First-principles data

Task: estimate the r²SCAN result for VTaC2 (1 1 0) (P4/mmm) (8.7 Å thick layer).
Answer: near-Fermi-level density of states (DOS, window half-width ≈ 0.2 eV) 0.530 states/eV per atom

Task: estimate the optB88-vdW result for NbVC (0 1 0) (P2_1/m) (7.5 Å thick layer).
Answer: near-Fermi-level density of states (DOS, window half-width ≈ 0.2 eV) 0.798 states/eV per atom

Task: estimate the rSCAN result for Ge2P2Te (P-3m1).
Answer: near-Fermi-level density of states (DOS, window half-width ≈ 0.2 eV) 0.411 states/eV per atom

Task: estimate the DFT-LDA result for SiWO4 (1 0 0) (Cmmm) (9.5 Å thick layer).
Answer: near-Fermi-level density of states (DOS, window half-width ≈ 0.2 eV) 0.119 states/eV per atom

Task: estimate the r²SCAN result for WC-type WN (11-20) (5.7 Å thick layer).
Answer: near-Fermi-level density of states (DOS, window half-width ≈ 0.2 eV) 0.237 states/eV per atom

Task: estimate the GGA-PBE result for GeSi2C2Sn (Cm).
Answer: near-Fermi-level density of states (DOS, window half-width ≈ 0.2 eV) 0.094 states/eV per atom

Task: estimate the r²SCAN result for IrPdGe2 (0 1 0) (Pmc2_1) (12.4 Å thick layer).
Answer: near-Fermi-level density of states (DOS, window half-width ≈ 0.2 eV) 0.208 states/eV per atom

Task: estimate the GGA-PBE result for ordered Hf0.5Ti0.5Si2 (0 1 0) (Amm2) (7.2 Å thick layer).
Answer: near-Fermi-level density of states (DOS, window half-width ≈ 0.2 eV) 0.701 states/eV per atom